With rev-vdW-DF2, we obtain for MgTe2 (space group P-3m1) (no spin) a formation energy of -0.3 eV per atom.